Calculated properties

Task: estimate the PBEsol (partly with r2SCAN force constants) + T-matrix and Boltzmann transport result for Cr in an interstitial position in 4H-silicon carbide (4H polytype, charge +1, 1 unpaired electron, no free-carrier scattering, 1e20 defects/cm³, averaged over directions) (remark: the same calculation in r2SCAN missed its lab check on dopants that give free carriers; the defect's scattering is probably a little low; leaves out scattering by the defect's spin or reorientation).
Answer: phonon thermal conductivity k$_{ph}$ at 300 K for a Casimir length of 20 nm 23.8 W m⁻¹ K⁻¹, phonon thermal conductivity k$_{ph}$ at 300 K for a Casimir length of 100 nm 52.3 W m⁻¹ K⁻¹ and phonon thermal conductivity k$_{ph}$ at 300 K for a Casimir length of 1000 nm 108 W m⁻¹ K⁻¹